{"compound": "wolframite indium orthotantalate", "space_group": "P2/c", "system": "uniaxial strain ∥ [010]: -0.5%", "method": "r2SCAN+SOC", "energy difference ΔE with respect to the unstrained lattice [meV/atom]": 0.161, "uniaxial stress (tension positive) [GPa]": -0.856}
{"compound": "VPbO2", "space_group": "R-3m", "method": "DFT (PBEsol)", "remark": "without LO-TO splitting", "highest Γ-point phonon frequency [cm-1]": 479}